According to HSE06-D3(BJ)//r²SCAN+rVV10 with a ωB97M-V cluster correction, the reaction (O)2SiH(NMe2)* + H2O → (O)2SiH(OH)* + HNMe2 (co-reactant's ligand exchange; following O-H* + SiH(NMe2)3 → O-SiH(NMe2)2* + HNMe2 and then O-H* + O-SiH(NMe2)2* → (O)2SiH(NMe2)* + HNMe2; the grafted Si is bonded to two O of the surface) on OH-covered a-SiO2 with 4.1 OH sites per nm² (periodic cell with a 1.45 nm² cross section) (remark: not checked against measurements; one patch of a glass that a learned potential made) has an E_ads before reaction (negative = bound) of -0.53 eV, a reaction energy after byproduct desorption, relative to the separated reactants of -0.30 eV, a pre-desorption reaction energy E_rxn (vs. separated reactants) of -0.94 eV and an energy required to desorb the gaseous product of 0.65 eV.
At the RPBE//r²SCAN+rVV10 level, the reaction GeH3Cl(g) → GeH3* + Cl* (dissociative adsorption) at two bonded surface atoms (bare Ge and bare Ge) on Ge(110) surface with all other surface sites capped by H (1.36 nm² slab cell) (remark: not checked against measurements) shows a reactant adsorption energy (negative if bound) of 0.19 eV and a reaction energy ΔE, separated reactants → product of -0.95 eV.